## monoclinic TaPt2Se3Te3 (space group Cm)
LDA results
DOS within ~0.2 eV of EF: 0.504 states/eV per atom

## orthorhombic Cu2Te (space group Cmcm), +1% (010) biaxial strain
rVV10 results
DOS within ~0.2 eV of EF: 0.450 states/eV per atom
energy difference ΔE with respect to the unstrained lattice: 0.433 meV/atom
half-trace of the in-plane stress tensor (compression negative): 0.318 GPa

## V3NP (space group I4/mcm), on the lattice of Cr3NP
mBEEF results
DOS within ~0.2 eV of EF: 0.780 states/eV per atom

## tetragonal BaYMn4P4 (space group P4/mmm)
rMS-RPBEl results
DOS within ~0.2 eV of EF: 0.341 states/eV per atom
spin polarization near the Fermi level: -10.03 %
largest atomic spin magnetic moment: 1.875 μ_B

## monoclinic PdPt5 (space group C2/m), uniaxial strain ε = -0.75% along [010]
r2SCAN results
DOS within ~0.2 eV of EF: 1.715 states/eV per atom
energy difference ΔE with respect to the unstrained lattice: 0.489 meV/atom
uniaxial tensile stress (negative in compression): -1.585 GPa

## tetragonal CdCuAs (space group I41md), fixed CaCuAs cell
r2SCAN results
DOS within ~0.2 eV of EF: 0.323 states/eV per atom

## monoclinic Al3Te4 (space group C2/m)
rMS-RPBEl results
DOS within ~0.2 eV of EF: 0.214 states/eV per atom

## tetragonal HfMn2As2 (space group I4/mmm)
rSCAN results
DOS within ~0.2 eV of EF: 0.755 states/eV per atom

## tetragonal CuZnO2 (space group I41/amd)
r2SCAN+D4 results
DOS within ~0.2 eV of EF: 0.212 states/eV per atom
spin polarization near the Fermi level: -98.43 %
largest atomic spin magnetic moment: 0.620 μ_B

## Ta2GaSe2 (space group R-3m), -0.75% biaxial strain in the (0001) plane
OFR2 results
DOS within ~0.2 eV of EF: 0.445 states/eV per atom

## orthorhombic Ti4RhCu (space group Cmmm), fixed Hf4RhCu cell
LDA results
DOS within ~0.2 eV of EF: 0.792 states/eV per atom

## tetragonal CoAu2Al2 (space group I4/mmm)
LDA results
DOS within ~0.2 eV of EF: 1.056 states/eV per atom
spin polarization near the Fermi level: -65.17 %
largest atomic spin magnetic moment: 1.559 μ_B